Calculated properties

| crystal | symmetry | functional | calculated electronic band gap [eV] | expt. |
|---|---|---|---|---|
| titanium silicide (TiSi2) | I41/amd | hybrid DFT (HSE06) | 0.0 | TiSi2 (face-centred orthorhombic, Fddd): band gap 0 eV (a metal, no gap) |
| ZnAl6As4Se4 | P-421m | G0W0 with spin-orbit coupling | 2.8 | - |
| CaSF | Cmce | hybrid DFT (HSE06) | 2.4 | - |
| zirconium sulfide (ZrS2) | Pnnm | HSEsol | 1.1 | ZrS2 (P-3m1): band gap 1.68 eV (n-type) |
| tin telluride (SnTe) | Pnma | G0W0 with spin-orbit coupling | 0.5 | SnTe (Fm-3m): band gap 0.18 eV |
| Mn7Co intermetallic | Im-3m | DFT (r2SCAN) | 0.0 | - |
| GdIn16VAs6Se36 | P1 | r²SCAN+rVV10 | 0.6 | - |
| CuHg2Cd8MoTe8Se4 | Cm | hybrid DFT (HSE06) | 0.8 | - |
| Bi2SeS2 | Pnma | hybrid DFT (HSE06) | 1.4 | - |
| Gd7Cu15AuTaO32 | P1 | r²SCAN+U | 0.1 | - |
| ZnInAsSe | R3m | hybrid DFT (HSE06) | 1.0 | - |
| Ba3Nb2O7(O2) | Cm | hybrid DFT (HSE06) | 5.7 | - |
| Pb2ZnTeF4 | Pmn21 | hybrid DFT (HSE06) | 2.8 | - |
| SrLa2O4 | R-3m | hybrid DFT (HSE06) | 5.2 | - |
| Ca3Cd2O4(OH)F | R-3m | HSE06+D3 | 3.9 | - |
| NaSrAlH2F4 | P321 | hybrid DFT (HSE06) | 4.8 | - |